Relaxed structures from a DFT study of Cr on Ga's site at the Ga core of the perfect 60° dislocation in GaAs (F-43m)

They can include metastable forms and reference structures, such as a clean host or a free molecule. Learned potentials proposed many of the starting structures, and made any amorphous part.

The defect in the dipole's cell (As288CrGa287, net moment 3 μB), relaxed in r2SCAN:
576
Lattice="18.9511 -19.7375 -0.8986 22.6495 19.7375 0.508 0 0 16.0337" pbc="T T T"
As 24.835 -0.433 -0.231
As 23.018 -3.71 0.008
Ga 18.338 -2.881 -0.003
Ga 25.323 -2.871 0.009
Ga 23.181 -6.173 0.138
As 16.102 -3.755 0.086
As 20.642 -16.861 0.215
Ga 23.024 -16.027 0.209
As 23.189 -13.561 0.238
As 25.605 -10.279 0.229
Ga 20.928 -9.454 0.223
As 20.875 -6.993 0.162
As 27.952 -6.93 0.2
Ga 16.269 -6.195 0.225
As 30.317 -3.459 0.17
Ga 16.106 -16.038 0.28
As 16.272 -13.583 0.334
Ga 25.553 -12.77 0.251
Ga 18.578 -12.742 0.27
As 18.623 -10.287 0.27
Ga 27.951 -9.447 0.266
Ga 30.291 -6.007 0.26
Ga 14.07 -9.481 0.391
As 14.013 -7.059 0.393
Ga 11.645 -3.019 0.417
Ga 32.842 -2.801 0.442
As 11.139 -0.644 0.381
As 11.786 -10.29 0.518
Ga 9.475 -6.369 0.626
As 33.431 -0.383 0.61
As 7.162 -7.051 0.73
As 9.471 -3.987 0.747
As 40.415 -0.435 0.671
Ga 35.868 0.446 0.695
Ga 5.168 -2.858 0.88
As 36.435 2.87 0.86
Ga 32.154 3.915 1.047
Ga 34.447 7.042 0.969
As 5.706 -0.441 1.076
Ga 8.132 0.329 1.069
Ga 1.191 0.442 1.052
As 8.823 2.741 1.139
As 29.91 3.088 1.149
As 32.148 6.32 1.083
As 11.316 6 1.248
Ga 29.816 10.278 1.172
Ga 11.359 3.448 1.265
Ga 13.652 6.921 1.323
Ga 27.567 7.072 1.251
As 13.656 9.443 1.27
As 27.524 9.493 1.264
Ga 16 10.273 1.345
As 16.058 12.764 1.349
Ga 25.33 13.588 1.344
Ga 25.454 3.739 1.414
As 18.406 6.152 1.405
As 25.318 6.185 1.355
Ga 20.712 6.982 1.402
As 20.669 9.444 1.375
Ga 22.973 10.281 1.353
As 23.026 12.737 1.381
Ga 18.419 13.559 1.395
As 25.5 16.04 1.423
As 14.449 -0.545 1.544
As 16.255 2.834 1.46
As 23.218 2.859 1.503
Ga 18.557 3.686 1.489
As 18.613 16.024 1.458
Ga 20.989 16.865 1.467
As 21.372 -0.441 1.747
Ga 16.678 0.385 1.666
Ga 23.63 0.419 1.73
As 28.335 -0.344 1.757
Ga 30.438 0.828 1.913
As 19.522 -3.717 2.023
Ga 21.798 -2.882 1.982
As 26.604 -3.66 2.055
Ga 14.934 -2.93 2.072
Ga 28.941 -2.761 2.104
Ga 19.533 -16.023 2.226
Ga 22.04 -12.735 2.243
As 22.093 -10.27 2.23
Ga 24.423 -9.455 2.223
As 17.422 -7.014 2.229
As 24.389 -6.979 2.158
Ga 19.7 -6.172 2.159
Ga 26.715 -6.139 2.18
As 17.194 -16.882 2.266
As 19.709 -13.565 2.266
As 29.118 -10.32 2.29
Ga 17.484 -9.46 2.279
As 31.473 -6.887 2.299
Ga 15.183 -12.73 2.354
As 15.199 -10.295 2.381
Ga 12.872 -6.265 2.415
Ga 33.846 -6.109 2.448
As 12.751 -3.852 2.4
Ga 10.64 -9.521 2.545
As 33.995 -3.616 2.488
As 10.614 -7.123 2.602
Ga 36.436 -2.853 2.564
As 36.938 -0.421 2.694
Ga 39.332 0.424 2.68
Cr 32.789 0.658 2.697
Ga 6.074 -6.209 2.758
Ga 8.46 -3.096 2.794
As 6.157 -3.777 2.858
Ga 35.429 3.796 2.89
As 2.266 -0.415 3.048
As 35.537 6.217 2.957
As 9.045 -0.728 3.096
Ga 4.646 0.436 3.078
As 5.204 2.862 3.109
As 33.148 3.042 3.073
Ga 7.654 3.618 3.138
Ga 31.001 7.106 3.096
Ga 28.781 3.881 3.172
As 7.76 6.11 3.162
As 28.726 6.294 3.231
Ga 10.14 6.888 3.232
As 30.968 9.509 3.151
As 12.67 2.704 3.307
As 24.114 9.455 3.349
Ga 12.487 10.318 3.253
Ga 26.395 10.305 3.282
As 26.425 12.741 3.331
Ga 13.15 0.234 3.427
As 26.61 2.909 3.422
Ga 14.99 3.635 3.421
As 14.879 6.122 3.351
As 21.885 6.159 3.411
Ga 17.207 6.967 3.395
Ga 24.164 7.005 3.362
As 17.179 9.446 3.357
Ga 19.508 10.265 3.378
As 19.569 12.731 3.395
Ga 21.899 13.565 3.394
Ga 24.429 16.889 3.442
As 19.77 2.857 3.518
Ga 22.044 3.703 3.49
As 22.093 16.023 3.46
As 17.904 -0.446 3.717
Ga 20.164 0.41 3.709
Ga 27.083 0.496 3.702
As 24.852 -0.43 3.769
As 23.02 -3.707 4.016
Ga 18.339 -2.879 4.005
Ga 25.325 -2.869 4.015
Ga 23.183 -6.171 4.146
As 16.103 -3.753 4.094
As 20.644 -16.86 4.221
Ga 23.025 -16.026 4.217
As 23.191 -13.559 4.246
As 25.608 -10.275 4.237
Ga 20.93 -9.451 4.232
As 20.877 -6.991 4.171
As 27.958 -6.92 4.209
Ga 16.271 -6.193 4.233
As 30.33 -3.428 4.178
Ga 16.128 -16.026 4.286
As 16.28 -13.575 4.344
Ga 25.555 -12.767 4.26
Ga 18.584 -12.737 4.279
As 18.626 -10.282 4.278
Ga 27.954 -9.44 4.275
Ga 30.298 -5.986 4.27
Ga 14.072 -9.476 4.4
As 14.014 -7.055 4.402
Ga 11.646 -3.019 4.425
As 11.139 -0.644 4.388
As 11.788 -10.28 4.529
Ga 32.852 -2.671 4.472
Ga 9.475 -6.369 4.633
As 7.163 -7.051 4.737
As 40.418 -0.434 4.671
Ga 35.903 0.477 4.722
As 9.471 -3.987 4.755
As 33.466 -0.213 4.826
Ga 5.168 -2.858 4.887
As 36.465 2.889 4.863
Ga 34.447 7.053 4.984
As 5.706 -0.441 5.083
Ga 8.131 0.33 5.077
Ga 1.192 0.443 5.056
As 8.823 2.742 5.148
Ga 32.135 3.996 5.072
As 32.132 6.379 5.092
As 29.908 3.121 5.177
Ga 27.568 7.071 5.249
Ga 29.816 10.278 5.177
Ga 11.359 3.449 5.273
As 11.316 6.001 5.256
Ga 13.652 6.923 5.331
As 13.657 9.446 5.278
As 27.525 9.492 5.268
Ga 25.453 3.739 5.419
As 18.407 6.152 5.412
As 25.319 6.185 5.361
Ga 20.713 6.982 5.409
As 20.67 9.444 5.382
Ga 16 10.276 5.351
Ga 22.974 10.281 5.359
As 23.027 12.737 5.388
As 16.06 12.768 5.352
Ga 18.422 13.562 5.401
Ga 25.331 13.589 5.351
As 25.501 16.04 5.43
As 16.255 2.834 5.468
As 23.217 2.859 5.509
Ga 18.557 3.686 5.496
As 18.614 16.027 5.459
Ga 20.991 16.866 5.473
As 14.449 -0.544 5.553
Ga 16.678 0.386 5.674
Ga 23.635 0.42 5.728
As 21.375 -0.44 5.751
As 28.298 -0.352 5.771
As 19.523 -3.715 6.031
Ga 21.799 -2.881 5.99
As 26.607 -3.655 6.064
Ga 14.935 -2.929 6.08
Ga 28.95 -2.766 6.116
Ga 30.29 0.914 6.092
Ga 19.54 -16.021 6.235
As 22.095 -10.268 6.238
Ga 24.425 -9.453 6.231
As 17.424 -7.011 6.237
As 24.391 -6.976 6.167
Ga 19.702 -6.17 6.167
Ga 26.718 -6.135 6.189
As 17.204 -16.88 6.275
As 19.713 -13.563 6.275
Ga 22.043 -12.733 6.251
As 29.119 -10.317 6.298
Ga 17.487 -9.457 6.288
As 31.475 -6.881 6.305
Ga 15.185 -12.723 6.363
As 15.203 -10.29 6.389
Ga 12.872 -6.262 6.424
Ga 33.848 -6.1 6.442
As 12.751 -3.85 6.409
As 34.006 -3.602 6.481
Ga 10.64 -9.516 6.556
As 10.614 -7.118 6.612
Ga 36.449 -2.851 6.569
As 36.975 -0.424 6.698
Ga 39.356 0.426 6.689
Ga 6.074 -6.209 6.766
Ga 8.46 -3.095 6.802
As 6.157 -3.777 6.866
Ga 32.568 0.768 6.889
Ga 35.469 3.801 6.892
As 33.175 3.115 7.038
As 35.543 6.222 6.966
As 9.045 -0.728 7.104
As 2.267 -0.415 7.054
Ga 4.646 0.435 7.086
As 5.205 2.862 7.117
Ga 7.654 3.619 7.146
Ga 30.991 7.128 7.117
Ga 28.758 3.913 7.185
As 7.761 6.111 7.17
As 28.715 6.319 7.245
Ga 10.141 6.889 7.24
As 30.964 9.527 7.166
As 12.67 2.705 7.315
Ga 12.488 10.323 7.26
Ga 26.395 10.306 7.288
As 26.425 12.741 7.338
Ga 13.15 0.234 7.436
As 26.599 2.915 7.434
Ga 14.991 3.636 7.429
As 14.88 6.122 7.359
As 21.885 6.159 7.418
Ga 17.207 6.967 7.402
Ga 24.164 7.006 7.369
As 17.18 9.446 7.362
As 24.114 9.455 7.356
Ga 19.509 10.265 7.385
As 19.57 12.731 7.402
Ga 21.9 13.565 7.402
Ga 24.43 16.889 7.449
As 19.769 2.857 7.524
Ga 22.043 3.703 7.496
As 22.094 16.023 7.466
As 17.904 -0.445 7.724
Ga 20.165 0.41 7.714
Ga 27.054 0.498 7.719
As 24.832 -0.432 7.78
As 23.019 -3.708 8.025
Ga 18.339 -2.879 8.013
Ga 25.324 -2.869 8.024
As 16.103 -3.753 8.103
As 20.648 -16.86 8.231
Ga 23.028 -16.026 8.226
As 25.609 -10.275 8.246
Ga 20.931 -9.452 8.24
As 20.877 -6.991 8.179
As 27.959 -6.92 8.217
Ga 16.271 -6.192 8.241
Ga 23.183 -6.171 8.155
As 30.337 -3.433 8.193
Ga 16.129 -16.032 8.294
As 23.192 -13.559 8.255
Ga 25.556 -12.767 8.268
Ga 18.584 -12.739 8.287
As 18.627 -10.284 8.287
Ga 27.954 -9.44 8.283
Ga 30.3 -5.99 8.28
As 16.28 -13.578 8.351
Ga 14.072 -9.475 8.409
As 14.014 -7.054 8.41
Ga 11.645 -3.017 8.434
As 11.139 -0.643 8.397
As 11.787 -10.281 8.537
Ga 32.874 -2.736 8.496
Ga 9.475 -6.367 8.643
As 7.161 -7.046 8.749
As 40.43 -0.436 8.682
Ga 35.926 0.451 8.718
As 9.471 -3.985 8.765
As 33.522 -0.323 8.789
Ga 5.168 -2.859 8.896
As 36.468 2.873 8.87
Ga 34.446 7.053 8.991
As 5.704 -0.442 9.093
Ga 8.13 0.329 9.086
Ga 1.2 0.442 9.067
Ga 32.132 3.994 9.064
As 32.13 6.378 9.098
As 8.823 2.742 9.156
As 29.898 3.129 9.177
Ga 29.812 10.286 9.193
Ga 11.359 3.449 9.281
As 11.316 6.001 9.264
Ga 13.652 6.923 9.339
Ga 27.559 7.083 9.264
As 13.657 9.446 9.285
As 27.52 9.501 9.28
Ga 25.444 3.743 9.43
As 18.408 6.152 9.419
As 25.313 6.189 9.372
Ga 20.714 6.982 9.418
As 20.67 9.444 9.39
Ga 16 10.277 9.354
Ga 22.975 10.281 9.368
As 23.027 12.738 9.397
As 16.06 12.769 9.352
Ga 18.423 13.56 9.407
Ga 25.331 13.588 9.359
As 25.5 16.04 9.438
As 16.256 2.834 9.476
As 23.21 2.86 9.519
Ga 18.558 3.685 9.504
As 18.618 16.025 9.466
Ga 20.995 16.865 9.481
As 14.45 -0.544 9.561
Ga 16.68 0.386 9.682
Ga 23.622 0.421 9.74
As 21.367 -0.441 9.761
As 28.278 -0.354 9.781
As 19.522 -3.717 10.039
Ga 21.797 -2.882 9.998
As 26.606 -3.656 10.073
Ga 14.935 -2.929 10.089
Ga 28.949 -2.768 10.125
Ga 30.267 0.916 10.076
Ga 19.541 -16.022 10.244
As 22.095 -10.269 10.246
Ga 24.425 -9.454 10.24
As 17.423 -7.013 10.246
As 24.391 -6.977 10.175
Ga 19.701 -6.171 10.175
Ga 26.717 -6.137 10.197
As 17.206 -16.882 10.283
As 19.713 -13.564 10.283
Ga 22.042 -12.734 10.26
As 29.119 -10.321 10.306
Ga 17.486 -9.459 10.296
As 31.476 -6.89 10.314
Ga 15.184 -12.727 10.369
As 15.202 -10.293 10.397
Ga 12.872 -6.262 10.432
As 12.751 -3.85 10.418
Ga 33.854 -6.128 10.457
As 34.017 -3.645 10.501
Ga 10.64 -9.517 10.564
As 10.614 -7.119 10.62
Ga 36.453 -2.864 10.58
As 36.984 -0.435 10.705
Ga 39.361 0.422 10.697
Ga 6.074 -6.209 10.78
Ga 8.459 -3.095 10.811
Ga 32.569 0.736 10.796
As 6.157 -3.777 10.877
Ga 35.462 3.793 10.891
As 33.171 3.089 11.022
As 35.542 6.215 10.97
As 9.045 -0.728 11.113
As 2.267 -0.415 11.068
Ga 4.646 0.435 11.096
As 5.204 2.862 11.127
Ga 30.993 7.125 11.125
Ga 7.653 3.618 11.155
Ga 28.751 3.918 11.191
As 7.761 6.11 11.178
Ga 10.14 6.887 11.248
As 30.965 9.524 11.175
As 12.67 2.704 11.324
As 28.713 6.323 11.252
Ga 12.487 10.316 11.269
Ga 26.393 10.308 11.302
As 26.424 12.743 11.349
Ga 13.15 0.234 11.444
As 26.594 2.916 11.441
Ga 14.991 3.635 11.437
As 14.88 6.121 11.367
As 21.884 6.16 11.429
Ga 17.208 6.966 11.408
Ga 24.162 7.007 11.381
As 17.18 9.444 11.367
As 24.113 9.456 11.367
Ga 19.509 10.264 11.393
As 19.57 12.731 11.41
Ga 21.9 13.565 11.411
As 19.768 2.858 11.535
Ga 22.041 3.703 11.509
As 22.094 16.023 11.477
Ga 24.43 16.889 11.459
As 17.903 -0.446 11.735
Ga 20.164 0.411 11.726
Ga 27.039 0.499 11.729
As 24.821 -0.434 11.788
As 23.016 -3.71 12.033
Ga 18.338 -2.88 12.022
Ga 25.321 -2.871 12.032
As 16.103 -3.754 12.111
As 20.643 -16.86 12.242
Ga 23.025 -16.027 12.236
Ga 20.929 -9.453 12.248
As 20.875 -6.993 12.187
As 27.957 -6.924 12.225
Ga 16.27 -6.194 12.25
Ga 23.181 -6.173 12.163
As 30.335 -3.441 12.199
Ga 16.125 -16.035 12.3
As 23.19 -13.56 12.264
Ga 25.554 -12.769 12.277
Ga 18.581 -12.741 12.295
As 18.625 -10.285 12.295
As 25.607 -10.277 12.254
Ga 27.953 -9.444 12.292
Ga 30.299 -5.998 12.287
As 16.277 -13.581 12.358
Ga 14.071 -9.479 12.416
As 14.014 -7.057 12.418
Ga 11.645 -3.018 12.443
As 11.139 -0.643 12.406
As 11.787 -10.287 12.544
Ga 32.873 -2.754 12.495
Ga 9.474 -6.368 12.652
As 40.422 -0.436 12.697
As 33.519 -0.337 12.714
Ga 35.922 0.445 12.715
As 7.163 -7.053 12.76
As 9.47 -3.986 12.773
Ga 5.167 -2.858 12.905
As 36.464 2.868 12.871
Ga 34.446 7.046 12.996
As 5.705 -0.441 13.102
Ga 8.131 0.329 13.095
Ga 1.195 0.442 13.079
Ga 32.136 3.972 13.057
As 32.134 6.36 13.102
As 8.823 2.741 13.165
As 29.892 3.131 13.176
Ga 29.817 10.276 13.206
Ga 11.359 3.447 13.289
As 11.316 5.999 13.273
Ga 13.652 6.919 13.347
Ga 27.562 7.079 13.276
As 13.657 9.44 13.293
As 27.522 9.498 13.29
Ga 25.448 3.741 13.443
As 18.406 6.153 13.429
As 25.316 6.187 13.382
Ga 20.712 6.982 13.428
As 20.668 9.444 13.4
Ga 16.003 10.263 13.364
Ga 22.973 10.281 13.378
As 16.066 12.748 13.363
As 23.025 12.738 13.407
Ga 18.423 13.555 13.419
Ga 25.329 13.589 13.37
As 25.499 16.041 13.448
As 16.255 2.834 13.485
As 23.213 2.86 13.529
Ga 18.557 3.687 13.514
As 18.618 16.02 13.481
Ga 20.993 16.864 13.492
As 14.449 -0.545 13.57
Ga 16.678 0.385 13.691
As 21.369 -0.441 13.773
As 28.262 -0.364 13.783
Ga 23.626 0.421 13.755
As 19.522 -3.717 14.048
Ga 21.797 -2.882 14.008
Ga 30.249 0.908 14.045
As 26.601 -3.661 14.08
Ga 14.934 -2.93 14.097
Ga 28.944 -2.777 14.128
Ga 24.423 -9.456 14.248
As 24.388 -6.98 14.183
Ga 19.7 -6.172 14.184
Ga 26.714 -6.141 14.205
As 17.191 -16.882 14.296
Ga 19.531 -16.023 14.255
As 19.708 -13.565 14.292
Ga 22.039 -12.736 14.268
As 22.093 -10.27 14.255
As 29.117 -10.324 14.315
Ga 17.484 -9.46 14.304
As 17.422 -7.014 14.254
As 31.473 -6.898 14.322
Ga 15.181 -12.731 14.377
As 15.2 -10.296 14.405
Ga 12.871 -6.265 14.44
As 12.751 -3.852 14.426
Ga 33.853 -6.144 14.459
As 34.015 -3.668 14.497
Ga 10.64 -9.521 14.571
As 10.614 -7.123 14.628
Ga 36.443 -2.866 14.591
As 36.955 -0.432 14.721
Ga 39.343 0.423 14.71
Ga 32.561 0.717 14.71
Ga 6.073 -6.208 14.786
Ga 8.459 -3.096 14.82
As 6.157 -3.777 14.884
Ga 35.459 3.784 14.895
As 33.172 3.061 15.019
As 35.539 6.207 14.977
As 9.046 -0.728 15.121
As 2.266 -0.416 15.077
Ga 4.646 0.435 15.105
As 5.204 2.862 15.135
Ga 31.006 7.099 15.139
Ga 7.653 3.617 15.164
Ga 28.766 3.909 15.211
As 7.76 6.109 15.187
As 30.971 9.504 15.186
As 12.67 2.704 15.332
As 28.72 6.314 15.262
Ga 10.139 6.885 15.256
Ga 12.486 10.311 15.276
Ga 26.394 10.306 15.311
Ga 14.99 3.635 15.446
As 14.879 6.121 15.376
As 21.884 6.159 15.437
Ga 17.207 6.966 15.421
Ga 24.163 7.006 15.39
As 17.178 9.444 15.383
As 24.112 9.456 15.375
Ga 19.507 10.264 15.404
As 19.569 12.73 15.422
As 26.424 12.741 15.357
Ga 21.898 13.564 15.421
Ga 13.15 0.233 15.452
As 19.769 2.858 15.544
As 26.605 2.909 15.45
Ga 22.043 3.703 15.519
As 22.092 16.023 15.487
Ga 24.429 16.889 15.468
As 17.903 -0.446 15.743
Ga 20.163 0.41 15.736
Ga 27.061 0.492 15.754
